Calculated properties

Compound & Space group & System & Functional & Remark & Result \\
\hline
ordered Mg0.75Cd0.25F2 & Cmmm & - & r2SCAN & doubtful & hole effective mass (harmonic mean over directions) 1.593 mₑ \\
ZrGeO4 (zirconium germanate) & R-3m & - & PBEsol & - & hole effective mass (harmonic mean over directions) 0.961 mₑ; modulus of rigidity (Hill average) 64.09 GPa; E_VRH 175.0 GPa; elastic tensor component C11 332.0 GPa; elastic tensor component C12 178.0 GPa \\
InGa4AlN6 & Pmm2 & - & PBEsol & - & hole effective mass (harmonic mean over directions) 0.417 mₑ; median photon energy of the optical transitions 6.926 eV \\
MgZnSe2 & P3m1 & - & PBEsol & - & hole effective mass (harmonic mean over directions) 0.380 mₑ \\
RbTlCu2H4 & F-43m & - & PBEsol & doubtful & hole effective mass (harmonic mean over directions) 0.385 mₑ \\
Cd2Mn2SSe3 & P1 & - & TPSS & - & hole effective mass (harmonic mean over directions) 0.672 mₑ; largest local spin magnetic moment μ_spin 4.303 μ_B \\
Cu4CdHgI8 & Amm2 & - & PBEsol & - & hole effective mass (harmonic mean over directions) 0.428 mₑ \\
Cs2PdF6 & Fm-3m & - & PBEsol & doubtful & hole effective mass (harmonic mean over directions) 5.580 mₑ \\
ordered ZnS0.5Se0.5 & Cm & +1% [100] uniaxial strain, lateral dimensions fixed & PBEsol & - & hole effective mass (harmonic mean over directions) 0.345 mₑ; E(ε) − E(0) 0.632 meV per atom; longitudinal stress in uniaxial tension (+) or compression (−) 1.179 GPa \\
CsLiZrF6 & P312 & - & SG4 & - & hole effective mass (harmonic mean over directions) 2.744 mₑ \\
Mg2Zn2S3Te & R3m & - & TASK & - & hole effective mass (harmonic mean over directions) 0.468 mₑ \\
Nb2SbO7F & Cmmm & -1.5% (001) biaxial strain & PBEsol & - & hole effective mass (harmonic mean over directions) 2.127 mₑ; E(ε) − E(0) 10.80 meV per atom; average in-plane stress (tensile positive) -9.459 GPa \\
BaSrY2O5 & P-1 & P-1 order with 100% unlike pairs & LDA & - & hole effective mass (harmonic mean over directions) 1.371 mₑ \\
InTaO4 (indium tantalate) & Cmcm & -2.4% (001) biaxial strain & TPSS & - & hole effective mass (harmonic mean over directions) 1.487 mₑ; E(ε) − E(0) 9.133 meV per atom; average in-plane stress (tensile positive) -3.632 GPa \\
InScAl2N4 & I-4m2 & - & v2-sregTM & doubtful & hole effective mass (harmonic mean over directions) 0.605 mₑ \\
AgSbS16F6 & C2/c & P = 1 GPa & r²SCAN+D3(BJ) & doubtful & hole effective mass (harmonic mean over directions) 2.695 mₑ \\